Simulation summary

GGA-PBEsol run on intermetallic Ti2MoCu(110) [P4/mmm, #123], slab thickness = 6.7 Å finished: work function = 4.48 eV
r2SCAN+D3(BJ) run on Hf2S2Se4V [Cm, #8], 2D form, 2-layer finished: work function = 5.98 eV
GGA-PBEsol run on ordered CrW0.5Mo0.5N2(11-20) [P-6m2, #187], slab thickness = 5.6 Å (remark: doubtful) finished: work function = 4.36 eV
GGA-PBEsol run on AsLaNRu(100) [P4/nmm, #129], slab thickness = 6.1 Å finished: work function = 3.53 eV
LDA run on MnS2, sheet finished: work function = 6.09 eV
GGA-PBEsol run on ordered ZrZnGa0.5Al0.5, (11-20)-oriented slab, around 8 angstroms thick, outermost aluminum swapped out for tin finished: work function = 4.57 eV
AM05 run on Ni2AuIn2 [P4/mbm], (100) surface, 13.7 Å film finished: work function = 3.94 eV
r²SCAN run on intermetallic Ca2AgCu2(010) [C2/c, #15], slab thickness = 11.1 Å finished: work function = 3.10 eV
WC run on S6Se2Sn3Ta, neutral sulfur vacancy defect (Vac_S) (site 6 of 6) in a sheet, 36-atom host supercell (remark: doubtful) finished: work function = 5.19 eV
r2SCAN+SOC run on ordered Ba0.5Sr0.5PdP(11-20) [P-3m1, #164], slab thickness = 8.3 Å finished: work function = 3.30 eV
r²SCAN run on C2Hf4N3Nb(010) [Cm, #8], slab thickness = 4.5 Å finished: work function = 2.49 eV
HISS run on titanium gold arsenide Ti6AuAs2 [P-62m, #189], (10-10) face, slab thickness = 18.2 Å finished: work function = 4.17 eV
GGA-PBEsol run on intermetallic Fe4Pt(110) [I4/m, #87], slab thickness = 4.6 Å finished: work function = 4.07 eV
rVV10 run on In2SSeTe [Cm, #8], 2D form, 2-layer (remark: doubtful) finished: work function = 5.14 eV
HSEsol run on intermetallic BaCaZn(010) [C2/m, #12], slab thickness = 8.9 Å finished: work function = 2.51 eV
HSE06 run on intermetallic V5Al(100) [Cmmm, #65], slab thickness = 6.4 Å finished: work function = 5.18 eV